First-principles data

Ti2Sn3 (Cmce), (021) surface | r2SCAN | surface energy: 1.15 J/m²
ScTi3C4 (Pm-3m), (111) surface | r2SCAN | surface energy: 1.94 J/m²
PbZrO4 (P2/c), (010) surface | r²SCAN+rVV10 | surface energy: 1.20 J/m²
Hf4SnN3 (P63/mmc), (0001) surface | r2SCAN | surface energy: 1.41 J/m²
cubic AgY3N(110) slab (Pm-3m, #221) | r2SCAN | surface energy: 1.12 J/m²
orthorhombic PbTl2Sb(100) slab (Pbcm, #57) | r²SCAN+rVV10 | surface energy: 0.41 J/m²
tetragonal FeNb4P(312) slab (I422, #97) | r2SCAN | surface energy: 2.51 J/m²
orthorhombic Sn5InNiY2(001) slab (Amm2, #38), spin polarization neglected | r2SCAN | surface energy: 0.84 J/m²
MgSnN2 (Pna21), (210) surface | r²SCAN+rVV10 (remark: may be polar) | surface energy: 2.06 J/m²
antiperovskite CdNi3N(100) slab, spin polarization neglected | r2SCAN | surface energy: 1.47 J/m²
cubic Hg27SeS26(311) slab (F-43m, #216) | r2SCAN | surface energy: 0.42 J/m²
orthorhombic Ti2PbO6(110) slab (Pbcn, #60) | r²SCAN+rVV10 | surface energy: 1.27 J/m²
tetragonal Ti4SrBa3O12(211) slab (I4mm, #107) | r2SCAN | surface energy: 1.03 J/m²
orthorhombic MoTa2Ti3B4(102) slab (Amm2, #38) | r2SCAN | surface energy: 3.12 J/m²
hexagonal GaFeMn(11-20) slab (P63/mmc, #194) | r2SCAN | surface energy: 1.66 J/m²
orthorhombic ordered Sc0.5In0.5N(010) slab (Pna21, #33) | r2SCAN | surface energy: 1.60 J/m²